First-principles data

According to DFT-r2SCAN, orthorhombic CaFeIr (Imma) has a shortest Fe–Fe bond length of 2.59 angstrom, a minimum Fe–Ir interatomic distance of 2.62 angstrom and a minimum Ca–Ir interatomic distance of 3.02 angstrom.

According to DFT-r2SCAN, hexagonal GeMnPu (P6₃/mmc) has a minimum Mn–Ge interatomic distance of 2.62 angstrom and a minimum Pu–Mn interatomic distance of 3.09 angstrom.

According to DFT-r2SCAN, orthorhombic Lu₇Pd₂Te₂ (Imm2) has a minimum Lu–Pd interatomic distance of 2.79 angstrom and a minimum Lu–Te interatomic distance of 3.05 angstrom.

At the DFT-r2SCAN level, SrAl5 (P6/mmm) shows a shortest Al–Al bond length of 2.73 angstrom and a minimum Sr–Al interatomic distance of 3.31 angstrom.

According to r2SCAN+rVV10, Tl2YScTe4 (P2/m) has a minimum Sc–Te interatomic distance of 2.97 angstrom, a minimum Y–Te interatomic distance of 3.06 angstrom and a minimum Tl–Te interatomic distance of 3.38 angstrom.

At the DFT-r2SCAN level, Ce2PaHfN4 (P2/m) shows a minimum Hf–N interatomic distance of 2.24 angstrom, a minimum Pa–N interatomic distance of 2.36 angstrom and a minimum Ce–N interatomic distance of 2.53 angstrom.

At the DFT-r2SCAN level, tetragonal La₂PdSn₈ (P4/mmm) shows a minimum Pd–Sn interatomic distance of 2.85 angstrom, a shortest Sn–Sn bond length of 3.06 angstrom and a minimum La–Sn interatomic distance of 3.35 angstrom.

According to DFT-r2SCAN, trigonal Cl₉Cu₂K₃Mg (P-3m1) has a minimum Cu–Cl interatomic distance of 2.40 angstrom, a minimum Mg–Cl interatomic distance of 2.48 angstrom and a minimum K–Cl interatomic distance of 3.43 angstrom.

According to DFT-r2SCAN, monoclinic Ag₂F₅ (C2/m) has a minimum Ag–F interatomic distance of 1.91 angstrom.

At the DFT-r2SCAN level, NiAl3 (P42/n) shows a minimum Ni–Al interatomic distance of 2.41 angstrom.

According to r2SCAN+rVV10, monoclinic Br₆GdIn (C2) has a minimum In–Br interatomic distance of 2.69 angstrom and a minimum Gd–Br interatomic distance of 2.83 angstrom.

At the r2SCAN+rVV10 level, C4H14Ga2N2Se5 (C2/c) shows a minimum N–H interatomic distance of 1.03 angstrom, a minimum H–C interatomic distance of 1.09 angstrom, a minimum H–Se interatomic distance of 2.28 angstrom, a shortest Se–Se bond length of 2.38 angstrom and a minimum Ga–Se interatomic distance of 2.41 angstrom.

According to DFT-r2SCAN, monoclinic Pd₃Pt₄Zn (C2/m) has a minimum Pt–Zn interatomic distance of 2.68 angstrom, a shortest Pd–Pd bond length of 2.73 angstrom, a minimum Pd–Zn interatomic distance of 2.74 angstrom and a shortest Pt–Pt bond length of 2.74 angstrom.

According to DFT-r2SCAN, tetragonal CrPt₁₄V (P4/mmm) has a shortest Pt–Pt bond length of 2.72 angstrom, a minimum V–Pt interatomic distance of 2.72 angstrom and a minimum Cr–Pt interatomic distance of 2.73 angstrom.

At the DFT-r2SCAN level, monoclinic LaP₄ScY₂ (P2/m) shows a minimum Sc–P interatomic distance of 2.80 angstrom, a minimum Y–P interatomic distance of 2.80 angstrom and a minimum La–P interatomic distance of 2.90 angstrom.

At the DFT-r2SCAN level, monoclinic GeLa₂Ni₆Zn (C2/m) shows a minimum Ni–Ge interatomic distance of 2.34 angstrom, a shortest Ni–Ni bond length of 2.36 angstrom, a minimum Ni–Zn interatomic distance of 2.41 angstrom and a minimum La–Ni interatomic distance of 3.02 angstrom.

At the DFT-r2SCAN level, tetragonal IrPd₄Zn₅ (P4/mmm) shows a minimum Ir–Zn interatomic distance of 2.59 angstrom and a minimum Pd–Zn interatomic distance of 2.61 angstrom.

According to DFT-r2SCAN, tetragonal CFe₄Ga₂Mn₂ (P4/mmm) has a minimum Fe–C interatomic distance of 1.92 angstrom, a minimum Mn–C interatomic distance of 2.01 angstrom, a shortest Fe–Fe bond length of 2.48 angstrom and a minimum Fe–Ga interatomic distance of 2.56 angstrom.

At the r2SCAN+rVV10 level, monoclinic Cl₄CsInZn (P2₁/m) shows a minimum Zn–Cl interatomic distance of 2.24 angstrom, a minimum In–Cl interatomic distance of 2.96 angstrom and a minimum Cs–Cl interatomic distance of 3.39 angstrom.

According to DFT-r2SCAN, tetragonal LaPdPt₂ (P4/mmm) has a minimum La–Pd interatomic distance of 2.94 angstrom and a shortest Pt–Pt bond length of 2.94 angstrom.

At the DFT-r2SCAN level, orthorhombic S₄SbY₅ (Immm) shows a minimum Y–S interatomic distance of 2.75 angstrom and a minimum Y–Sb interatomic distance of 2.86 angstrom.

At the r2SCAN+rVV10 level, monoclinic CaCe₂Rb₂Se₆ (C2/m) shows a minimum Ce–Se interatomic distance of 2.86 angstrom, a minimum Ca–Se interatomic distance of 2.97 angstrom and a minimum Rb–Se interatomic distance of 3.44 angstrom.

At the DFT-r2SCAN level, monoclinic BaInLiO₃ (P2₁/m) shows a minimum Li–O interatomic distance of 1.90 angstrom, a minimum In–O interatomic distance of 2.14 angstrom and a minimum Ba–O interatomic distance of 2.72 angstrom.

At the DFT-r2SCAN level, Cr2VS4 (Cm) shows a minimum Cr–S interatomic distance of 2.34 angstrom and a minimum V–S interatomic distance of 2.38 angstrom.

According to r2SCAN+rVV10, Ba3ScUS6 (R-3c) has a minimum Sc–S interatomic distance of 2.60 angstrom, a minimum U–S interatomic distance of 2.80 angstrom and a minimum Ba–S interatomic distance of 3.15 angstrom.

According to r2SCAN+rVV10, monoclinic Rb₃Te₃Zr (C2/m) has a minimum Zr–Te interatomic distance of 2.77 angstrom, a shortest Rb–Rb bond length of 3.41 angstrom and a minimum Rb–Te interatomic distance of 3.46 angstrom.

At the DFT-r2SCAN level, hexagonal Ga₃Ge (P6₃/mmc) shows a shortest Ga–Ga bond length of 2.92 angstrom and a minimum Ga–Ge interatomic distance of 2.92 angstrom.

At the DFT-r2SCAN level, hexagonal CGeMn₂ (P6₃/mmc) shows a minimum Mn–C interatomic distance of 2.00 angstrom and a minimum Mn–Ge interatomic distance of 2.58 angstrom.

At the DFT-r2SCAN level, hexagonal Fe₂Zn₃Zr₃ (P-62m) shows a minimum Fe–Zn interatomic distance of 2.61 angstrom and a minimum Zr–Fe interatomic distance of 2.70 angstrom.

At the DFT-r2SCAN level, rhombohedral La₃Pd₄ (R-3) shows a shortest Pd–Pd bond length of 2.91 angstrom and a minimum La–Pd interatomic distance of 2.93 angstrom.

At the r2SCAN+rVV10 level, tetragonal La₆N₂Zn (I4/mmm) shows a minimum La–N interatomic distance of 2.39 angstrom and a minimum La–Zn interatomic distance of 3.18 angstrom.

At the DFT-r2SCAN level, orthorhombic Cu₂GeMg (Cmcm) shows a minimum Cu–Ge interatomic distance of 2.42 angstrom and a minimum Mg–Ge interatomic distance of 2.68 angstrom.